DFT results

| compound | case | theory | remark | result |
|---|---|---|---|---|
| aqueous half-reaction [Cr(OH)(H2O)5]²⁺ + H⁺ + e⁻ ⇌ [Cr(H2O)6]²⁺ | - | PBE0-D3(BJ)/SMD//B3LYP-D4 with no outer waters | the same calculation in ωB97M-V/SMD missed its lab check; the method's mean absolute error on like measurements is 0.38 V | standard reduction potential E° versus the standard hydrogen electrode 0.18 V |
| Si0.5Ge0.5(100)-(2×1) with one F per dimer atom | etch step (*Ge)2SiF2 + F2(g) → (*Ge)SiF3 + *GeF (F2 breaking the Si-Ge back bond; once the site has reacted with 1 F2), site with one Si atom initially bonded to two F (1.58, 1.59 Å) and two Ge (2.37, 2.37 Å), 1.22 nm² surface cell | rev-vdW-DF2//r²SCAN+rVV10 | not checked against measurements; one random arrangement of the alloy | reactant adsorption energy before reaction (negative means binding) -0.10 eV; reaction energy from the separated reactants to the product -6.62 eV; ΔE (separated reactants → product, best site) -6.79 eV |
| NiF3(H2O)3⁻ (aq) | spin-1 octahedral complex | B3LYP-D4/C-PCM with 12 explicit outer waters | - | mean Ni–F bond distance 2.048 Å; d_avg(Ni–OH₂) 2.113 Å; number of hydrogen bonds accepted from the solute by outer-shell water molecules 6; nHB accepted from outer-shell waters 9 |
| CsCl-type NiAl(110) / 4 atomic planes of Mo2N (fcc metal with ordered N in half of its octahedral holes)(001) / CsCl-type NiAl(110) junction | layers given from bottom to top, coincidence supercell of 3:2:3 surface cells, strain ≤ 3.2%, close-packed directions rotated by 11° then 11° from one crystal to the next | PBEsol | the same calculation in r2SCAN missed its lab check; an idealized interface | work of adhesion of the top NiAl on Mo2N 2.58 J/m^2 |
| reaction Ru(cymene)(tmm)* → Ru(CH2C(CH)CH2)(cymene)* + H* on Ru(0001) precovered with 5.0 H per nm² | 1.59 nm² cell, cymene: p-cymene, tmm: trimethylenemethane | harmonic transition-state theory on rev-vdW-DF2 | this method missed its lab check on clean surfaces' barriers; the search may have missed a lower arrangement of the layer; any barrier to entering the layer is left out; may be too fast, as any rise to the separated fragments isn't counted | log10(sr) at 300 °C, with sr the reactive sticking coefficient without blocking by the layer 0.0 |
| bare TiN(100) | F atom (in F5Mo; bonded to Mo, and to Ti of the surface; one of 4 alike) of the adsorbed product of the step MoF6 → MoF5* + F*, coverage 0.86 per nm² | PBEsol ΔSCF on r²SCAN+rVV10 geometries | not checked against measurements; the program warned about the relaxation's electronic state; may be in another magnetic state; the product may have lower forms | F 1s core-level shift (CLS) from F bound to Mo in gas-phase MoF6 after conversion to the vacuum scale by adding the adsorbate-free surface's work function -5.69 eV |
| α-cristobalite SiO2(101) with single silanols (one OH per surface Si) at 4.9 per nm² | reaction O-Co(C5H5)* + H2O → O-Co(OH)* + CpH (co-reactant's ligand exchange; following O-H* + CoCp2 → O-Co(C5H5)* + CpH; the grafted Co is bonded to one O and one OH of the surface), in-plane supercell area 1.63 nm² | HSE06-D3(BJ)//r²SCAN+rVV10 | r2SCAN+rVV10 missed its lab check on barriers; a spin crossing wasn't calculated; the reference surface isn't in its lowest form; the reference surface relaxed to a lower form | ETS relative to separated reactants 0.36 eV; barrier for the back reaction of the adsorbed products 0.30 eV |
| the gas-phase dissociative ionization e⁻ + Si(nBu)F2 → SiF2 + nBu⁺ (rearranged) + 2 e⁻ | - | PBE0-D3(BJ)//ωB97X-D3(BJ) | not checked against measurements | 0 K thermochemical threshold energy 8.82 eV |
| tetragonal (P42/nmc) Hf0.5Zr0.5O2 with Si on 9.38% of the cation sites | stress-free, one quasi-random Zr15Hf14Si3O64 cell | LDA | the same calculation in r2SCAN+rVV10 missed its lab check; the tetragonal cell is distorted, and is tetragonal only on average | energy relative to the polar orthorhombic Pca2_1 phase -61.9 meV per formula unit |
| polar Pca2₁ Hf0.5Zr0.5O2 with cation-site Sc and anion-site F fractions of 6.25% and 3.12% respectively | zero stress, one Hf15Zr15Sc2O62F2 special quasirandom structure (SQS) | LDA | not checked against measurements | K_VRH 228 GPa; arithmetic mean of the Voigt and Reuss shear moduli 112 GPa |
| the fcc Ir(111) / one sheet of 2H-TaS2 / fcc Ir(111) junction | listed from the bottom up, matched at 13:9:13 surface cells, strained by up to 1%, each crystal's close-packed rows turned from the last one's by 14° then 14°, the two leads twinned, taking the sheet's zigzag rows | PBEsol + Landauer transport | the same calculation in r2SCAN missed its lab check on sharp joins of pure metals; an idealized interface | specific resistance 2.76 fΩ m²; average electron reflection coefficient 83.9 %; area-normalized Landauer conductance 0.3043 ×10¹⁵ S/m² |
| CsCl-type TiRe | - | r2SCAN | not checked against measurements | total Fermi surface area, summed over both spins 48.8 Å⁻²; average carrier speed at the Fermi level 7.74 ×10⁵ m/s; g(EF), electronic density of states per atom at the Fermi level 0.715 states/(eV atom) |
| dissociation of adsorbed CH3CCHCCH2 into adsorbed CH3CCHCCH and H on the Al/Co-terminated CoAl(110) surface | - | r²SCAN+rVV10//rev-vdW-DF2 | not checked against measurements; the slab's lower magnetic state isn't used | reaction energy with each species adsorbed separately -0.86 eV |
| gaseous RuCpCl(CO)2 | name: dicarbonylchloro(cyclopentadienyl)ruthenium | r²SCAN-D4//ωB97X-D3(BJ) | not checked against measurements | IE_v 8.08 eV; adiabatic ionization potential 7.89 eV; vertical first electron affinity 0.35 eV; AEA 1.29 eV; negative-ion vertical detachment energy 1.86 eV |
| CH2_Se defect in free-standing single-layer 2H-WSe2 | - | r²SCAN+rVV10 + SOC | such values missed their lab check | transition level ε(−/0) measured from the VBM 1.67 eV; transition level ε(−/0) measured down from the CBM -0.26 eV; charge-state transition energy E(0/-1) on the absolute vacuum scale -3.42 eV |
| tetragonal (P42/nmc) Hf0.5Zr0.5O2:La with La at a cation-site fraction of 6.25% and compensating V_O at an O-site fraction of 1.56% | in-plane lattice fixed to the polar phase's (111) plane at -2% biaxial strain, most stable orientation of this phase, one Hf15Zr15La2O63 special quasirandom structure | LDA | the same calculation in r2SCAN+rVV10 missed its lab check; the tetragonal cell is distorted, and is tetragonal only on average | mean static dielectric constant at fixed strain 28.6; out-of-plane static permittivity at fixed strain, fourfold axis about 55° from the film normal 27.2; minimum principal value of the static relative permittivity tensor at fixed strain 20.8; intermediate principal static dielectric constant at constant strain 29.9; greatest principal value of the static relative permittivity tensor at zero strain change 35.3 |